Calculated properties

We ran LDA on ZrV3Si8 in No. 21 and found that its theoretical energy band gap is 0.0 eV. When Ta2NbMoP4 in No. 156 (biaxially strained by +1.5% in the (0001) plane) is calculated with WC, the density of states within about 0.2 eV of the Fermi energy is 0.300 states/eV per atom, the energy relative to the unstrained structure is 6.105 meV per atom and the mean in-plane stress σ∥ (positive = tensile) is 4.282 GPa. When orthorhombic MgGeN2 in Pna21 (+1% biaxial strain in the (100) plane) is calculated with LDA, the cell volume per atom is 12 Å³ per atom. We ran PBEsol on WS3 in Pm-3m and found that its D_calc is 4.656 g/cm³, its average nearest-neighbour interatomic distance is 2.320 Å, its lattice constant a is 4.640 Å and its minimum W–neighbor distance d_min is 2.320 Å. We ran PBE+D3(BJ) on α-SnO in P4/nmm (-1.2% biaxial strain in the (001) plane) and found that its out-of-plane strain ε⊥ for the (001) orientation is 0.796 %. When Au2PdInSn4 in P2/m is calculated with WC, the density of states within about 0.2 eV of the Fermi energy is 0.429 states/eV per atom. When cubic BaTiO3 in Pm-3m (+1% biaxial strain in the (001) plane) is calculated with PBE, the energy relative to the unstrained structure is 2.309 meV per atom and the mean in-plane stress σ∥ (positive = tensile) is 2.948 GPa. When a sheet of BiSbSe3 is calculated with LDA, the theoretical minimum direct band gap is 1.113 eV. When NaLiSe in F-43m (-2.25% biaxial strain in the (001) plane, other dimensions held) is calculated with GW (G₀W₀@PBE), the theoretical minimum direct band gap is 4.241 eV. We ran LDA on antiperovskite Sc3AlC in Pm-3m and found that its cell volume per atom is 17 Å³ per atom. When Ti2CoNiGe2 in Pmn21 is calculated with PBE, the d_max from Co to its first coordination shell is 2.407 Å. When Sc2InAl2N5 in Immm is calculated with PBEsol, the average electron effective mass is 0.65 m_0.